Ti diffusion along the (10$\bar{1}$3)[1$\bar{2}$10] symmetric tilt grain boundary in hcp Ru by RPBE (remark: the same calculation in r2SCAN missed its lab check) -> energy penalty for substitutional occupancy by Ti relative to its most stable state there 0.00 eV, energy of the Ti–vacancy complex on Ru sites above the most stable Ti configuration there 1.75 eV